RPBE//rev-vdW-DF2 gives the dissociation of adsorbed CH2NH into adsorbed CHNH and H on the Al/Rh-terminated RhAl(110) surface (remark: not checked against measurements) a reaction energy with each species adsorbed separately of -0.22 eV.

rev-vdW-DF2//r²SCAN+rVV10 gives the etch step (*C)SiH3 + H(g) → *CH + SiH3(g) (H• breaking the last Si-C back bond, from the C side; once the site has reacted with 2 H2) on (0001)-oriented 4H-SiC in which every outermost silicon atom carries one hydrogen atom (supercell cross-section 0.98 nm²) (remark: not checked against measurements; may include the relief of strain in an etched pit; on the hexagonally stacked one of this polytype's two terraces) a net energy change from isolated reactants to isolated products of -2.02 eV.

HSE06-D3(BJ)//r²SCAN+rVV10 with a CCSD(T) cluster correction predicts that the etch step (*Si)SiF3 + F(g) → *Si• + SiF4(g) (F• breaking the last Si-Si back bond; once the site has reacted with 2 F2) on (111) surface of silicon with one F atop every top-layer Si atom (1.15 nm^2 surface supercell) (remark: not checked against measurements; an adsorbed atom starts beneath the surface) has an energy of reaction between the separated reactants and the separated products of -4.95 eV.

HSE06-D3(BJ)//r²SCAN+rVV10 gives the reaction H* + H* → H2(g) (recombinative desorption) with one atom from each of two neighbouring top atoms that aren't dimerised (GeH-H and GeH-H) on H-terminated Ge(001)-(2×1) under +1.5% in-plane strain (periodic surface cell, 2.64 nm²) (remark: not checked against measurements) an overall reaction energy, products separated of 0.03 eV, a ΔE_rxn (adsorbed products, before desorption) of 0.01 eV and an E_des (product) of 0.03 eV.